DFT results

GeO₄Zr (No. 31); HSE06@PBE; calculated lowest direct band-gap energy E_dir 3.816 eV
Co8GeSi7 (R3), +5.4% shear strain between [0001] and [1-100]; GFN1-xTB (tight binding); energy relative to the unstrained structure 8.347 meV per atom; shear stress 4.271 GPa
alpha-CsI₃Sn (No. 221), under uniaxial strain of -1% in the [001] direction; GGA-PBEsol; energy relative to the unstrained structure 0.717 meV per atom; axial stress under uniaxial loading (tensile positive) -0.465 GPa
CaGe2SiS5 (Cm); rSCAN (remark: doubtful: it includes the strain energy of another functional's geometry); heat of formation -0.69 eV/atom
BaTe₆Zr (No. 38), +1.5% (001) biaxial strain; PBE+D3(BJ) (remark: doubtful); density of states within about 0.2 eV of the Fermi energy 0.396 states/eV per atom
Ge₃O₈Ti (No. 12), fixed Ge₃SiO₈ cell; HSE; calculated VBM–CBM gap 3.90 eV
F₃KMg fluoroperovskite; RPBE; calculated lowest direct band-gap energy E_dir 7.656 eV
LiNaO (No. 194); PBE0@PBE; calculated VBM–CBM gap 5.11 eV
In₂MnSnTe₄ (No. 121), +1.6% (001) biaxial strain; GGA-PBE; calculated VBM–CBM gap 0.00 eV
Li2TaNbO6 (R3); RPBE; calculated VBM–CBM gap 3.44 eV
Br₆GeK₂ (No. 225); r²SCAN (remark: doubtful); mh* (harmonic average over directions) 1.090 m_0
FeLaO₂S (No. 123); GGA-PBE; density of states within about 0.2 eV of the Fermi energy 0.574 states/eV per atom; spin polarisation near the Fermi level -58.17 %; maximum site-projected spin moment 2.779 Bohr magnetons